Computed values

When an In substitutional (In_Si) in diamond cubic silicon (charge state -1) is calculated with PBEsol (partly with r2SCAN force constants) + T-matrix (remark: not checked against measurements), the resonance frequency for phonon scattering is 2.2 THz.
We ran PBEsol (partly with r2SCAN force constants) + T-matrix on a substitutional N impurity at the P site (N_P) in zinc-blende aluminium phosphide in F-43m (zero net charge) (remark: not checked against measurements) and found that its resonance frequency for phonon scattering is 6.1 THz.
When Co on Si's site in 4H-SiC in P63mc (4H polytype, hexagonal (h) Si site, charge +1) is calculated with HSE06 (partly with r2SCAN force constants) + T-matrix (remark: not checked against measurements; the defect's scattering is probably a little low; a weak resonance can come from the cell's size; from a small supercell, whose images affect the defect strongly), the resonance frequency for phonon scattering is 6.6 THz.
When a substitutional Cl impurity at the N site (Cl_N) in wurtzite aluminum nitride (charge state +2) is calculated with PBEsol (partly with r2SCAN force constants) + T-matrix (remark: not checked against measurements; the defect's scattering is probably a little low; a weak resonance can come from the cell's size), the resonance frequency for phonon scattering is 4.8 THz.
When Y on Sn's site in rutile SnO2 in P42/mnm (charge -1) is calculated with r2SCAN + T-matrix (remark: not checked against measurements; the defect's scattering is probably a little low; a weak resonance can come from the cell's size), the resonance frequency for phonon scattering is 2.4 THz.
We ran r2SCAN + T-matrix on Cr on C's site in C in Fd-3m (neutral, 2 unpaired electrons) (remark: not checked against measurements; leaves out scattering by the defect's spin or reorientation) and found that its resonance frequency for phonon scattering is 7.3 THz.
When a substitutional I impurity at the P site (I_P) in zinc-blende indium(III) phosphide in F-43m (charge state +2) is calculated with PBEsol (partly with r2SCAN force constants) + T-matrix (remark: not checked against measurements; the defect's scattering is probably a little low; a weak resonance can come from the cell's size), the resonance frequency for phonon scattering is 1.3 THz.
When La on Ga's site in zinc-blende GaAs in F-43m (neutral, La relaxed off the site) is calculated with r2SCAN + T-matrix (remark: not checked against measurements; rough, as an atom is too loosely held to be harmonic), the resonance frequency for phonon scattering is 0.97 THz.
We ran r2SCAN + T-matrix on a substitutional Pd impurity at the Ge site (Pd_Ge) in zinc-blende GeSi (ordered model, charge q = 0) (remark: not checked against measurements; rough, as its electronic state depends on the k-points; the real, disordered material conducts heat much less well; rough, as an atom is too loosely held to be harmonic) and found that its resonance frequency for phonon scattering is 0.76 THz.
When Zn at the B position in zinc-blende AsB (q = -1) is calculated with r2SCAN + T-matrix (remark: not checked against measurements), the resonance frequency for phonon scattering is 3.5 THz.
We ran HSE06 (partly with r2SCAN force constants) + T-matrix on interstitial As in diamond-cubic Ge in Fd-3m (charge -1) (remark: not checked against measurements; from a small supercell, whose images affect the defect strongly) and found that its resonance frequency for phonon scattering is 1.3 THz.
When a substitutional Cd impurity at the Mg site (Cd_Mg) in B1 magnesia (zero net charge) is calculated with HSE06 (partly with r2SCAN force constants) + T-matrix (remark: not checked against measurements), the resonance frequency for phonon scattering is 4.2 THz.
When a substitutional Cr impurity at the Si site (Cr_Si) in beta-silicon nitride (charge state 0, 2 unpaired spins) is calculated with r2SCAN + T-matrix (remark: not checked against measurements; leaves out scattering by the defect's spin or reorientation; this method makes the pure crystal's conductivity far too high), the resonance frequency for phonon scattering is 5.4 THz.
When a substitutional Co impurity at the B site (Co_B) in cubic boron phosphide (q = +1, spin S = 1/2) is calculated with r2SCAN + T-matrix (remark: not checked against measurements; leaves out scattering by the defect's spin or reorientation; rough, as its spin state depends on the k-points), the resonance frequency for phonon scattering is 3.2 THz.
We ran HSE06 (partly with r2SCAN force constants) + T-matrix on a substitutional Se impurity at the O site (Se_O) in rhombohedral indium gallium zinc oxide (ZnInGaO4) in R3m (neutral defect at the Ga1Zn3-coordinated O site, ordered configuration) (remark: not checked against measurements; the real, disordered material conducts heat much less well) and found that its resonance frequency for phonon scattering is 2.2 THz.
We ran r2SCAN + T-matrix on interstitial Fe in β-Ga2O3 in C2/m (charge +1, 3 unpaired electrons) (remark: not checked against measurements; the defect's scattering is probably a little low; a weak resonance can come from the cell's size; leaves out scattering by the defect's spin or reorientation; rough, as an atom is too loosely held to be harmonic) and found that its resonance frequency for phonon scattering is 1.2 THz.